Calculated properties

Ca3BN2Br3 in R32, +3% biaxial strain in the (0001) plane, other dimensions held
functional: r²SCAN
mean electron mass: 0.40 m_e

Sr2LaNbO6 in Amm2
functional: GGA-PBE
energy of formation: -3.05 eV/atom

Co2Ni2Cu in No. 160, biaxially strained by +0.75% in the (0001) plane
functional: EAM (force field)
volume: 11.3 Å³/atom

Lu2VCrO6 in No. 123
functional: GGA-PBE
volume: 11.0 Å³/atom